When the Ti_{Hf} defect (3-fold site) in Hf4BiAsP2 in P-6m2, hexagonal (1 of 16 replaced) is calculated with rMS-RPBEl, the DOS near E_F (about ±0.4 eV) is 0.287 states/eV per atom.